formula & system & theory & remark & log10 of the reactive uptake coefficient at 300 °C, excluding site blocking by the layer \\
\hline
reaction Si2H6* → 2 SiH3* on Ir(111) precovered with 2.5 Me-amd per nm² & 1.61 nm² cell, Me-amd: N,N'-dimethylacetamidinate & harmonic transition-state theory on r2SCAN+rVV10//rev-vdW-DF2 & the same calculation in rev-vdW-DF2 missed its lab check on clean surfaces' barriers; the path may rise further; any barrier to entering the layer is left out; only an estimate, as no saddle converged & -4.1 \\
reaction N2H4* → 2 NH2* on Rh(211) precovered with 1.7 hfac per nm² & 1.78 nm² cell, hfac: hexafluoroacetylacetonate & harmonic transition-state theory on r2SCAN+rVV10//rev-vdW-DF2 & the same calculation in rev-vdW-DF2 missed its lab check on clean surfaces' barriers; the layer has a lower arrangement that the search missed; the search may have missed a lower arrangement of the layer; any barrier to entering the layer is left out; the slab's lower magnetic state isn't used & 0.0 \\